{"compound": "CaAu2Ge2", "space_group": "I4/mmm", "system": "As substituting for Ge, 1 in 10", "method": "AM05", "density of electronic states g(E) within roughly 0.4 eV on either side of the Fermi level [states/eV per atom]": 0.302}
{"compound": "Cu3Au-type InNi3", "system": "manganese on the nickel site, 8.33% Mn doping", "method": "r2SCAN", "density of electronic states g(E) within roughly 0.4 eV on either side of the Fermi level [states/eV per atom]": 0.691, "spin polarization P close to the Fermi level [%]": -39.83, "net spin magnetisation per cell [μ_B]": 6.749, "maximum spin magnetic moment on a single atom [μ_B]": 3.811}
{"compound": "RhYZn", "space_group": "P31m, No. 157", "system": "neutral antisite zinc on the yttrium sublattice, 27-atom host supercell", "method": "PBEsol", "density of electronic states g(E) within roughly 0.4 eV on either side of the Fermi level [states/eV per atom]": 0.493}
{"compound": "Al2C3Nb2Ti3", "space_group": "R-3m, No. 166", "system": "neutral aluminum vacancy defect, 40-atom host supercell", "method": "PBEsol", "density of electronic states g(E) within roughly 0.4 eV on either side of the Fermi level [states/eV per atom]": 0.447}
{"compound": "Au4Cu3In", "space_group": "C2/m, No. 12", "system": "neutral antisite copper on the indium sublattice, 32-atom host supercell", "method": "PBEsol", "remark": "doubtful: it relaxed to a cell whose proportions differ from the given one's by over 8%", "density of electronic states g(E) within roughly 0.4 eV on either side of the Fermi level [states/eV per atom]": 0.308}
{"compound": "BiSe5Y6", "space_group": "C2/m, No. 12", "method": "r2SCAN+D3(BJ)", "density of electronic states g(E) within roughly 0.4 eV on either side of the Fermi level [states/eV per atom]": 0.441}
{"compound": "IrO3", "space_group": "R-3c, No. 167", "system": "neutral oxygen vacancy defect, 32-atom host supercell", "method": "v2-sregTM", "density of electronic states g(E) within roughly 0.4 eV on either side of the Fermi level [states/eV per atom]": 0.588}
{"compound": "Ag6Eu2Si6Sr", "space_group": "Fmmm, No. 69", "method": "PBEsol", "density of electronic states g(E) within roughly 0.4 eV on either side of the Fermi level [states/eV per atom]": 1.129, "spin polarization P close to the Fermi level [%]": 75.29, "maximum spin magnetic moment on a single atom [μ_B]": 6.460, "mixing energy relative to EuAg2Si2 and SrAg2Si2 in the I4/mmm structure [meV atom⁻¹]": 1.819}
{"compound": "C2NY6", "space_group": "C2/m, No. 12", "system": "neutral carbon vacancy defect, 36-atom host supercell", "method": "PBEsol", "remark": "doubtful: the average over energy may be far from the value at the Fermi level itself, and can even change the other way", "density of electronic states g(E) within roughly 0.4 eV on either side of the Fermi level [states/eV per atom]": 0.880}
{"compound": "Sc3Te4", "space_group": "P-1, No. 2", "system": "selenium on the tellurium site (4-fold site), 1 in every 20 substituted", "method": "r2SCAN", "density of electronic states g(E) within roughly 0.4 eV on either side of the Fermi level [states/eV per atom]": 0.463}
{"compound": "CoAgCu6", "space_group": "P4/mmm", "method": "PBEsol", "density of electronic states g(E) within roughly 0.4 eV on either side of the Fermi level [states/eV per atom]": 0.709, "spin polarization P close to the Fermi level [%]": -54.49, "maximum spin magnetic moment on a single atom [μ_B]": 1.253}
{"compound": "FeIr2Pt", "space_group": "I-4m2, No. 119", "system": "cobalt on the iron site, 1 in every 8 substituted", "method": "PBEsol", "density of electronic states g(E) within roughly 0.4 eV on either side of the Fermi level [states/eV per atom]": 1.093, "spin polarization P close to the Fermi level [%]": -10.29, "net spin magnetisation per cell [μ_B]": 22.88, "maximum spin magnetic moment on a single atom [μ_B]": 2.795}